DFT results

Crystal	Symmetry	Case	Functional	Remark	Result	expt.
Cu$_{2}$GeS$_{3}$	Cmc2$_{1}$	-	PBEsol	-	lowest zone-center optical phonon frequency (negative if imaginary) 61.86 cm-1; mean κ$_{lat}$ (T = 300 K) 9.826 W/(m K); average lattice thermal conductivity of the isotopically pure crystal at 300 K 9.952 W/(m K)	Cu2GeS3 (high-temperature, F-43m): thermal conductivity 1.2 W/(m K) (300 K)
Ti$_{2}$NbCN$_{2}$	Imm2	-	HSE03	-	calculated bandgap energy 0.00 eV	-
NiSn	P63/mmc	+1.5% uniaxial strain along [0001], other dimensions held	OFR2	-	near-Fermi-level density of states (DOS, window half-width ≈ 0.2 eV) 0.530 states/eV per atom; ⟨v$_{F}$⟩ 6.892 10⁵ m/s; strain energy per atom 2.092 meV atom⁻¹; axial stress under uniaxial loading (tensile positive) 2.879 GPa	-
HfPd$_{2}$Cu	P4/mmm	-	r2SCAN	-	incompressibility 176 GPa	-
TiCo$_{4}$Al$_{3}$	I4/mmm	-	LDA	-	calculated bandgap energy 0.00 eV	-
BaAgCuAs$_{2}$	I-4m2	-	WC	-	near-Fermi-level density of states (DOS, window half-width ≈ 0.2 eV) 0.413 states/eV per atom	-
rutile MgF$_{2}$	P4$_{2}$/mnm	-	PBEsol	-	incompressibility 102 GPa	bulk modulus 101.9 GPa (adiabatic)
RuAuO$_{3}$	Pmmm	-	PBEsol+DMFT	-	largest paramagnetic-state d-shell local moment at long times 0.177 Bohr magnetons; largest unscreened (instantaneous) d-shell local moment 1.494 Bohr magnetons; ratio of the quasiparticle effective mass to the band mass 1.142	-
Cd$_{4}$ZnSTe$_{4}$	R3m	-	TASK	-	m$_{h}$* (harmonic average over directions) 0.317 mₑ	-
wurtzite HgSe	P6$_{3}$mc	-	PBEsol	doubtful: two programs disagree under PBEsol	mean κ$_{lat}$ (T = 300 K) 1.070 W/(m K); κ$_{L}$ perpendicular to c at 300 K 0.993 W/(m K); average lattice thermal conductivity of the isotopically pure crystal at 300 K 1.072 W/(m K)	HgSe (F-43m): thermal conductivity 0.01 W/(cm K) (300 K, lattice part)
Ba2MgInZn2Ga4	C222	-1.5% biaxial strain in the (001) plane	CHGNet 0.3.0 (machine-learned potential)	-	volume per atom 24.4 Å³/atom	-
GaVO$_{4}$	Cmcm	-	PET-OMAD-S (machine-learned potential)	-	Debye temperature from elastic constants 527.4 K	-
AsSe4SF	P1	-	r²SCAN+D3(BJ)	-	formation energy from the elements -0.37 eV atom⁻¹	-
BaCa$_{2}$I$_{4}$Br$_{2}$	C2	-	HSE06	-	calculated bandgap energy 5.11 eV	-
Y$_{3}$Mg	Pm-3m	-	AM05	-	volume per atom 29.1 Å³/atom	-
rocksalt GaN	-	-	RPA@r²SCAN	-	energy relative to wurtzite 469.6 meV atom⁻¹	-